Simulation summary

Formula; System; Functional; Remark; Result
free-standing (100) slab of nonpolar orthorhombic (Pbcn) ZrO2 with 6 cation layers; Miller indices referred to a 5.0 × 5.6 × 5.2 Å cell, under -1.5% biaxial strain, clean surfaces; LDA on r²SCAN+rVV10 geometries; "not checked against measurements; the Pbcn crystal isn't quite a minimum; the film left that phase as it relaxed, and what it became depends on the search"; "surface excess energy per unit area, averaged over both sides and referenced to the equally strained crystal 1.358 J/m2; total energy minus that of the strain-free bulk P21/c structure 586.1 meV per cation; magnitude of the vacuum potential step across the slab 0.01 eV"
free-standing HfO2 slab (parent phase: polar orthorhombic Pca21, orientation: (111), cation layers: 2); polar c axis, coverage of 4 H2O per 45 Å² on each face; PBEsol on r²SCAN+rVV10 geometries; "not checked against measurements; includes the effect of the field from its faces' net charge"; "surface excess energy per unit area relative to the parent crystal and gaseous H2O at 0 K, averaged over both sides -0.363 J/m2; E − E_ref (ref.: bulk monoclinic P21/c with isolated H2O at 0 K) -194.2 meV per cation"